Simulation summary

pristine C54 TiSi2(001), F atom (bonded to Ti of the surface; one of 3 alike) of reacted hexafluorobutadiene (split into C4F3 (on Si and Ti) and 3 × F (on Ti)), adsorbate coverage of 0.64 per nm² by r2SCAN ΔSCF on r2SCAN+rVV10 geometries (remark: not checked against measurements; the thin slab distorts; the surface is metastable, as it has a lower form; other products may be lower) → core-level F 1s binding-energy shift (relative to F bonded to C in gaseous C4F6, a mean over 6 such atoms, after adding the adsorbate-free surface's work function) -7.12 eV, initial-state part of the F 1s shift (relative to F bonded to C in gaseous C4F6, a mean over 6 such atoms, after adding the adsorbate-free surface's work function) -3.51 eV, final-state (screening) part of the F 1s shift (relative to F bonded to C in gaseous C4F6, a mean over 6 such atoms, after adding the adsorbate-free surface's work function) -3.61 eV
amorphous In-Ga-Zn oxide (In:Ga:Zn = 10:1:1), O atom (of those within 4 Å) whose 1s level changes most at an O vacancy holding one H (charge +1) by LAK on r2SCAN geometries (remark: such values missed their lab check; a learned potential made the glass; some sites aren't minima in HSE06) → size of the quadrupole coupling C_Q of ¹⁷O (mean over 21 sites) 3.17 MHz, size of the quadrupole coupling C_Q of ¹⁷O (lowest of 21 sites) 1.21 MHz, size of the quadrupole coupling C_Q of ¹⁷O (highest of 21 sites) 5.46 MHz, scatter (1σ) of the size of the quadrupole coupling C_Q of ¹⁷O (over 21 sites) 1.49 MHz, size of the quadrupole coupling C_Q of ¹⁷O (mean over the 7 sites where it's bonded to 3 In) 4.58 MHz, size of the quadrupole coupling C_Q of ¹⁷O (mean over the 4 sites where it's bonded to 4 In) 2.06 MHz
sapphire (alumina), gallium-carbon pair (GaAl–CAl), charge +3, spin 1, about C1 symmetry, nucleus: O with 4 Al at 1.87 to 2.07 Å, 2.44 Å from the atom with the most spin by HSE06 → isotropic ¹⁷O hyperfine coupling a -11.5 MHz, axial ¹⁷O hyperfine coupling b (A∥ = a + 2b) -14.1 MHz, net spin on the atom (in its Voronoi cell) 0.161 electrons, net s spin on the atom (in its PAW sphere) 0.004 electrons, net p spin on the atom (in its PAW sphere) 0.143 electrons
amorphous In-Ga oxide (In:Ga = 3:1), O atom (bonded to 3 In and 1 Ga at 1.98 to 2.18 Å), defect-free, quenched sample 8 by LAK on r2SCAN geometries (remark: such values missed their lab check; a learned potential made the glass) → quadrupole coupling C_Q of ¹⁷O -1.14 MHz
a 2-atom Zn cluster on bare InP(110), lowest form found, unreacted with the surface by r2SCAN+rVV10 (remark: this method missed its lab check; the intact adatom is only metastable) → binding energy per atom against isolated adatoms (positive if bound) -0.07 eV, energy to detach one atom as an isolated adatom -0.14 eV
BF3 on the (111) face of fluorinated bixbyite In2O3 with 3.4 bridging F/nm², adsorbed without dissociation, 0.56/nm² by r2SCAN+rVV10 → deformation energy of the surface 0.63 eV, deformation energy of the adsorbate 2.02 eV, interaction energy of the deformed adsorbate and surface -4.53 eV, nonlocal dispersion term of the adsorption energy -0.25 eV, zero-point energy change on adsorption 0.03 eV, highest harmonic wavenumber of the adsorbate 1194 cm-1
hexacoordinate site on the (100) face of ScF3, ligand transfer F* + AlCl(CH3)2 → Cl* + AlF(CH3)2, which hands Cl to a top Sc atom (originally bonded to 6 F), lateral cell area of 1.62 nm² by ωB97M-V//r2SCAN+rVV10 (remark: r2SCAN+rVV10 missed its lab check on barriers; a higher saddle may lie on the way; a lower path may exist) → activation barrier (from the adsorbed state) 0.44 eV, transition-state energy (relative to the separated reactants) -1.89 eV, reverse barrier (from the adsorbed products) 0.88 eV, overall barrier (largest rise from any state to a later one, desorption included) 2.54 eV
4H-SiC (P63mc), Sc on Si's site next to a vacancy of C, 4H polytype, charge -1, on the C site with 4 Si at 1.88 to 1.90 Å and the Si site with 4 C at 1.88 to 1.89 Å, atom: C with 3 Si at 1.82 to 1.84 Å and 1 Sc at 2.15 Å, 2.1 Å from the defect by HSE06 ΔSCF on r2SCAN geometries (remark: such values missed their lab check; the ground state's spin is unsure) → core-level C 1s binding-energy shift (relative to the same site in the perfect crystal) -1.39 eV, core-level C 1s binding-energy shift (relative to the mean over C's sites in the perfect crystal) -1.42 eV
HfSe2/Al2Se3 heterobilayer with polar α-In2Se3-type Al2Se3, cells: 1×1 on 1×1, strained to fit: polar layer, polar-layer dipole: away from HfSe2, contact side: sixfold (CN = 6) by HSE06 on r2SCAN+rVV10 geometries (remark: not checked against measurements) → valence band maximum relative to the vacuum above (at Γ) -6.107 eV, share of the valence band maximum on layer 1 from the bottom 0.00 %, share of the valence band maximum on layer 2 from the bottom 100 %, conduction band minimum relative to the vacuum above (at M) -4.862 eV, share of the conduction band minimum on layer 1 from the bottom 12 %, share of the conduction band minimum on layer 2 from the bottom 88 %
cubic MgZn3Se4 (P-43m), molybdenum-on-zinc substitution (MoZn), ordered alloy by HSE06 → distance from the Mo atom to its nearest neighbour, Se (charge +2) 2.43 Å, displacement of the Mo atom from the lattice site (charge +2) 0.02 Å, distance from the Mo atom to its nearest neighbour, Se (charge +1) 2.51 Å, displacement of the Mo atom from the lattice site (charge +1) 0.03 Å, distance from the Mo atom to its nearest neighbour, Se (charge 0) 2.56 Å, displacement of the Mo atom from the lattice site (charge 0) 0.15 Å
hexagonal Ti (titanium) (P6_3/mmc), gallium on the titanium sublattice at the γ_us configuration for (10-10) slip by 1/3[-12-10] by RPBE on r2SCAN geometries (remark: not checked against measurements) → segregation energy (on the site nearest the fault plane, negative if bound) 0.278 eV, segregation energy (on the lowest site near the fault, negative if bound) -0.164 eV
rutile GeO2 (P42/mnm), Ti on Ge's site by DD-RSH-CAM (remark: not converged with the cell's size; this method missed its lab check on levels) → zero phonon line (electron capture at charge +1) 4.25 eV, relaxation energy (electron capture at charge +1) 1.48 eV, mean phonon energy (electron capture at charge +1) 64 meV, lower bound on the Huang Rhys factor (electron capture at charge +1) 23.2, classical barrier to nonradiative capture (electron capture at charge +1) 1.30 eV, emission peak if radiative (electron capture at charge +1) 2.77 eV
V (Im-3m), in tension along [111], other stresses relaxed by r2SCAN (remark: past the first instability in r2SCAN) → transverse strain (perpendicular to the load and to [1-10], at 27.5% tensile strain) -7.7 %, transverse strain (perpendicular to the load and to [1-10], at 30% tensile strain) -8.1 %, transverse strain (perpendicular to the load and to [1-10], at 32.5% tensile strain) -8.5 %, transverse strain (perpendicular to the load and to [1-10], at 35% tensile strain) -8.9 %, transverse strain (perpendicular to the load and to [1-10], at 37.5% tensile strain) -9.4 %, transverse strain (perpendicular to the load and to [1-10], at 40% tensile strain) -9.8 %
Ti at the Σ7 (111) twist grain boundary of fcc Cu, with 0.86 solute atoms per square nanometre by RPBE (remark: the same calculation in r2SCAN missed its lab check) → segregation energy from its most stable site in bulk Cu (negative if bound) (most stable site) -0.17 eV
cubic CoSi2 (cobalt disilicide) (Fm-3m), vacancy-mediated migration of nickel, from substitutional Ni on the Si sublattice plus an Si vacancy, the most stable pair having Ni on an Co site by r2SCAN (remark: not checked against measurements; an upper bound; a lower path may be missing; activation energies built on it missed their lab check) → migration barrier (in all three dimensions) 1.51 eV, top of the highest hop in which the guest moves (above the lowest guest-vacancy pair) 1.37 eV
a-SiO2 surface at a coverage of 4.1 OH/nm², band of the antisymmetric Si-O stretch of O bonded to two Si (one mode per cell) at the reacting site after the step O-H* + SiMe3(OMe) → O-SiMe2(OMe)* + CH4, lateral cell size 1.5 nm² by rev-vdW-DF2 (remark: one small patch, and a learned potential made the glass; the product may have lower forms) → mean length of the stretching bonds 1.633 Å
InGaZnO4 (amorphous, low density, 5.24 g/cm³), Ga atom (bonded to 4 O; 3.74 Å from the defect) at interstitial H (charge -1; as a hydroxyl; nearest metals Zn at 2.6 Å, In at 2.7 Å, Ga at 3.4 Å, Ga at 3.5 Å and Zn at 3.6 Å) by LAK on r2SCAN geometries (remark: such values missed their lab check; a learned potential made the glass; metals trap two of the electrons, and in HSE06 such forms are almost never as stable as charge +1; includes a lasting rearrangement of the glass; the sign means little, as η is near 1) → quadrupole coupling C_Q of ⁷¹Ga 14.4 MHz
thermal ALD of ScSi on Sc/Si-terminated ScSi(010) (axes c < a < b) from ScCp2Cl, then SiH3N(CH3)2, doses: 10 Pa for 2 s then 100 Pa for 10 s, with 5 s purges by a mean-field microkinetic model on rev-vdW-DF2 (worse than guessing on published processes) (remark: this model missed its lab check; the model has no silicide that is richer in Si; the model has no sink for the precursor's carbon, so any that stays limits growth; no growth of ScSi, with solid C favoured; that may be false, as this functional puts deposition too far uphill) → net Sc growth per cycle (100 °C) 0.00 atoms/nm², net Sc growth per cycle (200 °C) 0.00 atoms/nm², net Sc growth per cycle (400 °C) 0.00 atoms/nm²
H–Ge(111) (one Ge–H bond per top-layer atom), Mo atom (in ClMoO2; bonded to 2 O and Cl, and to Ge of the surface) of the adsorbed product of the step Ge-H* + MoO2Cl2 → Ge-MoO2Cl* + HCl, adsorbate coverage of 0.80 per nm² by r2SCAN on r2SCAN+rVV10 geometries (remark: the product may have lower forms) → Bader charge of Mo (ground state) 2.07 e
BCl3 on GaN(10-10) with OH on all top Ga sites and H on all top N sites, one per site, adsorbed without dissociation, 1.01/nm² by r2SCAN+rVV10 (remark: at best metastable, as a reacted form is lower in r2SCAN+rVV10; a bond of the surface opens) → net Bader charge on the adsorbate 0.00 e, vacuum level shift on adsorption 1.18 eV
splitting of surface-bound CH2CCH2 into surface-bound CH2CCH and one hydrogen adatom on the molybdenum/silicon-terminated (110) face of tetragonal MoSi2 by rev-vdW-DF2 → C-H distance in the transition state (breaking bond) 1.77 Å, magnitude of the transition state's imaginary frequency (rigid slab) 793 cm-1, net Bader charge on the adsorbate in the transition state -1.80 e, zero-point correction to the forward barrier -0.14 eV
cubic AuAl2 (purple plague) (Fm-3m), freestanding [100]-oriented nanowire, 1.17 nm in diameter,, 36 atoms per unit cell, composition Al24Au12, T = 300 K, transport along the wire axis by r2SCAN (remark: not checked against measurements; partly reconstructed from the ideal cut) → ballistic conductance 7.31 G₀, ballistic conductance per cross-sectional area 0.524 ×10¹⁵ S/m², ratio to the bulk's ballistic conductance per area 0.714, ratio to the bulk's conductivity (at the same constant relaxation time) 0.261
the reaction Rh(acac)(cod)* + O* → Rh(cyclo[CH2CH2CHCHCH2CHCHCH])(acac)* + OH* on Rh(111) precovered with 5.1 O per nm², 1.57 nm² cell, acac: acetylacetonate, cod: 1,5-cyclooctadiene by harmonic transition-state theory on optB88-vdW//rev-vdW-DF2 (remark: the same calculation in rev-vdW-DF2 missed its lab check on clean surfaces' barriers; may be too fast, as any rise to the separated fragments isn't counted) → log10 of the forward rate constant in s⁻¹ (200 °C, per site at unit coverages) 0.7, log10 of the forward rate constant in s⁻¹ (300 °C, per site at unit coverages) 2.8, log10 of the forward rate constant in s⁻¹ (400 °C, per site at unit coverages) 4.3
β-silicon nitride, boron-aluminum pair (BSi–AlSi), charge -1, spin 1/2, about Cs symmetry, nucleus: Si with 4 N at 1.71 to 1.78 Å, 1.78 Å from the atom with the most spin by PBEsol on HSE06 geometries (remark: the isotropic part lacks core polarization) → isotropic ²⁹Si hyperfine coupling a 22.1 MHz, axial ²⁹Si hyperfine coupling b (A∥ = a + 2b) -0.54 MHz